Computed values

With r2SCAN, we obtain for Pd5PtAu2 (Pbam) a formation energy of -0.04 eV per atom.
With r2SCAN, we obtain for rhombohedral Eu6TeO12 (R-3) an average QTAIM charge of Eu of 2.06 e, an average QTAIM charge of Te of 3.39 e and an average QTAIM charge of O of -1.31 e.